Calculated properties

| crystal | symmetry | system | functional | remark | result |
|---|---|---|---|---|---|
| low-density a-InGaZnO4 containing one V_O, ρ = 5.24 g cm⁻³ | - | Fermi level at the conduction band minimum, against ½O2 | HISS | a learned potential made the glass; not checked against measurements | spread (σ) between samples of the lowest formation energy plus long-range migration barrier, charge +2 0.30 eV |
| gaseous PdF4 | - | name: palladium tetrafluoride | PBE0-D3(BJ)//ωB97X-D3(BJ) | not checked against measurements; a ground state's spin is unsure | adiabatic ionisation energy (cation relaxes to weakly associated fragments) 13.41 eV |
| the reaction NH3* + O* → NH2* + OH* on Al/Sc-terminated Al3Sc(111) | - | - | harmonic transition-state theory on optB88-vdW//rev-vdW-DF2 | the same calculation in rev-vdW-DF2 missed its lab check on barriers | common logarithm of the rate constant of the forward reaction in s⁻¹ per site, at 200 °C and unit coverages -0.3; common logarithm of the rate constant of the forward reaction in s⁻¹ per site, at 300 °C and unit coverages 1.8; common logarithm of the rate constant of the forward reaction in s⁻¹ per site, at 400 °C and unit coverages 3.3; log₁₀(k_−1/s⁻¹), reverse step, per site with θ = 1 for each reacting adsorbate, T = 300 °C 8.7 |
| MoP | P-6m2 | free-standing 0.58 nm diameter [2-1-10] nanowire, 6 atoms per repeat, as Mo3P3, 300 K, current along the wire | RPBE on rescaled r²SCAN geometries | not checked against measurements; functionals differ widely on its moments; its moments gain little, and may vanish with more k-points | ballistic Landauer conductance at μ − EF = -0.2 eV 2.23 G₀; ballistic Landauer conductance at μ − EF = -0.1 eV 2.88 G₀; ballistic Landauer conductance at μ − EF = +0.1 eV 2.98 G₀; ballistic Landauer conductance at μ − EF = +0.2 eV 1.18 G₀ |
| α-PbO2-type TiO2 with 2 Al for Ti and 1 Mo for Ti in 8 formula units | - | lowest arrangement found, stress-free, space group C2 | HSE06 on r²SCAN+rVV10 geometries | not checked against measurements; the α-PbO2-type cell's phonons weren't tested | calculated band-gap energy 3.5 eV |
| Ir(111), with a quarter layer of O in fcc hollows (2×2), after adsorbing 15.7 Cl per nm² | - | 1.02 nm² cell | r²SCAN+rVV10 | a rebuilt layer, which a real surface needn't reach; this method missed its lab check on level shifts | E_vac − EF 7.10 eV; modification-induced work function change, ΔΦ 1.34 eV |
| c-silicon | - | Ti in an interstitial position, charge +2, spin 1, about C3v symmetry | DD-PBE0 on HSE06 geometries | - | total silicon spin population 0.87 electrons; total titanium spin population 1.14 electrons |
| C dangling bond (backed by three Si) with added F near the interface of nitrided SiO2 on the polar faces of 4H-SiC | - | 1.0 Å into the 4H-SiC from interface 2, the C face, (000-1), of 4H-SiC against nitrided SiO2 | r²SCAN | one site in one model; shallow levels aren't counted; a lower structure may be missing | energetically favoured defect charge q throughout the energy gap of 4H-SiC 0.00 e |
| MgO(100)-supported Ni_5 cluster (bare support) | - | unreacted with the surface | r²SCAN+rVV10 | this method missed its lab check; the flat form isn't level | energy of the heaped or upright form less the flat-lying form -0.89 eV |
| (010)-oriented monoclinic HfO2 between two (001)-oriented TiN electrodes with O added at an areal density of 3.7 nm⁻² | - | added O atom (bonded to 5 Ti at 2.05 to 2.29 Å; 2.3 Å into the electrode from the electrode's outer plane) at interstitial O (2.3 Å into the electrode from the electrode's outer plane) in a stack | PBEsol ΔSCF on r²SCAN geometries | atoms' shifts narrowly missed their lab check; one small model of the interface; includes a wider rearrangement of the stack; atoms move off their sites | XPS binding energy of O 1s with respect to the Fermi level, calibrated to a single experimental line 530.75 eV |
| α-quartz GeO2 | P3121 | Mg on Ge's site, charge -2, atom: O with 1 Ge at 1.69 Å and 1 Mg at 1.93 Å, 1.9 Å from the defect | r²SCAN | - | ground-state Bader charge of O -1.31 e; O Bader charge variation ΔQ with respect to the perfect lattice -0.05 e |
| gaseous WI3⁺ | - | triplet, cation of: tungsten triiodide | ωB97X-D3(BJ) | a ground state's spin is unsure | shortest central atom–ligand distance d(W–I) 2.484 Å; largest W–I separation between centre and ligand 2.501 Å; minimum bond angle θ(I–W–I) 115 deg; ∠(I–W–I)_max 129 deg |